Computed values

Compound  Space group  System  Method  Remark  Surface energy σ [J/m2]
Be3Mn  Pm-3m  (111) surface, 11.2 Å film  r2SCAN  doubtful: it includes the strain energy of another functional's geometry  2.8
Ni3C  R-3c  (10-10) surface plane, 6.5 Å thin film  r2SCAN  doubtful: it includes the strain energy of another functional's geometry  2.3
Na3YCl6  R-3  (11-20) surface, 10.5 Å film  r2SCAN  doubtful: it includes the strain energy of another functional's geometry  0.3
Ba2S3  I4_1md  (110) surface plane, 4.2 Å thin film  SevenNet-l3i5 (machine-learned potential)  -  0.2
MgZn4SSe4  R3m  (11-20) surface, 4.0 Å film  PET-OMat-S+D3(BJ) (machine-learned potential)  -  0.5
wurtzite HgS  -  (10-10) surface plane, 7.4 Å thin film  PBE  -  0.1
NiSb2  Pnnm  (010) surface, 6.4 Å film  r2SCAN  doubtful: it includes the strain energy of another functional's geometry  0.9
Si2N2O  Cmc21  (010) surface, 8.3 Å film  MACE-MPA-0+D3(BJ) (machine-learned potential)  -  2.2
TiGeSi  Fdd2  (010) surface plane, 6.4 Å thin film  WC  doubtful: it includes the strain energy of another functional's geometry  1.9
PdAl2  Fm-3m  (111) surface plane, 10.3 Å thin film  PBEsol  doubtful: it includes the strain energy of another functional's geometry  1.2
WMo4C5  Amm2  (010) surface, 7.2 Å film  r2SCAN  doubtful: it includes the strain energy of another functional's geometry  3.6
Ru2CSi  P2_1  (100) surface plane, 4.4 Å thin film  PBEsol  -  2.0
Sc4AlN5  C2/m  (100) surface, 4.5 Å film  PBEsol  -  3.7
CuAlNCl  P3m1  (11-20) surface plane, 9.7 Å thin film  PBE  -  0.7
Ge2SiN4  P2_1/m  (010) surface plane, 7.6 Å thin film  PBE  -  2.1
ordered In0.5Ga0.5N  P3m1  (11-20) surface plane, 5.0 Å thin film  PBEsol  -  1.5
TiSi  Cmmm  (100) surface plane, 7.3 Å thin film  PET-OMAD-S (machine-learned potential)  -  1.6
chalcopyrite AgGaS2  I-42d  (110) surface, 7.9 Å film  PET-OMat-S+D3(BJ) (machine-learned potential)  -  0.6
baddeleyite-type TaNO  -  (001) surface plane, 7.6 Å thin film  PBE  doubtful: it includes the strain energy of another functional's geometry  1.5
ordered Mg0.75Zn0.25O  P3m1  (11-20) surface plane, 8.0 Å thin film  TPSS  doubtful: it includes the strain energy of another functional's geometry  1.3
Zn5S2Se2Te  Imm2  (100) surface plane, 4.0 Å thin film  optB88-vdW  doubtful: it includes the strain energy of another functional's geometry  0.4
KCaCO3F  P-6m2  (11-20) surface plane, 7.7 Å thin film  LDA  doubtful: it includes the strain energy of another functional's geometry  0.6
T′-La2CuO4  -  (100) surface plane, 5.9 Å thin film  PET-OMat-S (machine-learned potential)  -  1.0
η-TiNi3  P63/mmc  (0001) surface, 6.2 Å film  PET-OMat-S (machine-learned potential)  -  2.1
B1 GdN  -  (110) surface plane, 7.0 Å thin film  PET-OMat-S (machine-learned potential)  -  1.5
SrNi2As2  I4/mmm  (101) surface plane, 7.7 Å thin film  SevenNet-0 (machine-learned potential)  -  0.6
ordered InP0.5Sb0.5  R3m  (11-20) surface plane, 4.4 Å thin film  PET-OMAD-S (machine-learned potential)  -  0.4
RuCoNiCu  I-4m2  (100) surface plane, 7.1 Å thin film  LDA  doubtful: it includes the strain energy of another functional's geometry  2.8
TiMoSi2  Pmn2_1  (100) surface plane, 7.9 Å thin film  PET-MAD-S 1.6 (machine-learned potential)  -  1.9
LiBeP  P4/nmm  (100) surface plane, 9.0 Å thin film  PBE  -  0.7
HfNiSi2  Pmn2_1  (100) surface plane, 5.7 Å thin film  r2SCAN  doubtful: it includes the strain energy of another functional's geometry  1.5
MoRe  R-3m  (10-10) surface plane, 4.0 Å thin film  PET-OMat-S (machine-learned potential)  -  2.8